DFT results

NiOF3 in C2/m, -0.8% uniaxial strain along [010] by r2SCAN meta-GGA -> largest spin moment on one atom 2.046 μB
VNi2Al in P4/mmm, #123, (001) in-plane biaxial strain of +1% by HISS -> volume 11.6 Å³ per atom